1. silicon dioxide (P6222, No. 180): r²SCAN+SOC SOC-induced valence-band spin splitting 12 meV, conduction-band spin splitting Δc 0.00 meV
2. AsBa3P (Cmmm, No. 65): r²SCAN+SOC SOC-induced valence-band spin splitting 0.00 meV, α (VB spin splitting) 0.00 eV Å, conduction-band spin splitting Δc 0.00 meV, spin-splitting coefficient αCB 0.00 eV Å
3. CdGaPS (R3m, No. 160): r²SCAN+SOC SOC-induced valence-band spin splitting 0.00 meV, conduction-band spin splitting Δc 0.00 meV
4. AlBr4H4N (I41/a, No. 88): r²SCAN+SOC SOC-induced valence-band spin splitting 0.00 meV, α (VB spin splitting) 0.00 eV Å, conduction-band spin splitting Δc 0.00 meV, spin-splitting coefficient αCB 0.00 eV Å
5. Ni3PtSe6Tl2 (P-3m1, No. 164): r²SCAN+SOC SOC-induced valence-band spin splitting 0.00 meV, α (VB spin splitting) 0.00 eV Å, conduction-band spin splitting Δc 0.00 meV, spin-splitting coefficient αCB 0.00 eV Å
6. Cu2P2Th (P-3m1, No. 164): r²SCAN+SOC SOC-induced valence-band spin splitting 0.00 meV, α (VB spin splitting) 0.00 eV Å, conduction-band spin splitting Δc 0.00 meV, spin-splitting coefficient αCB 0.00 eV Å
7. thallium cadmium fluoride (R3c, No. 161): r²SCAN+SOC SOC-induced valence-band spin splitting 0.00 meV, conduction-band spin splitting Δc 0.00 meV
8. C10H5IO3 (P-1, No. 2): r²SCAN+SOC SOC-induced valence-band spin splitting 0.00 meV, α (VB spin splitting) 0.00 eV Å, conduction-band spin splitting Δc 0.00 meV, spin-splitting coefficient αCB 0.00 eV Å
9. ScTaO4 (Pnc2): r²SCAN+SOC SOC-induced valence-band spin splitting 0.00 meV, conduction-band spin splitting Δc 22 meV, spin-splitting coefficient αCB 0.20 eV Å
10. AgMg2InS4 (Cm): r²SCAN+SOC SOC-induced valence-band spin splitting 5 meV, α (VB spin splitting) 0.22 eV Å, conduction-band spin splitting Δc 0.00 meV
11. C13H11N (Pc, No. 7): r²SCAN+SOC SOC-induced valence-band spin splitting 0.00 meV, conduction-band spin splitting Δc 0.00 meV
12. C10H9BrClNO2 (P21, No. 4): r²SCAN+SOC SOC-induced valence-band spin splitting 0.00 meV, conduction-band spin splitting Δc 0.00 meV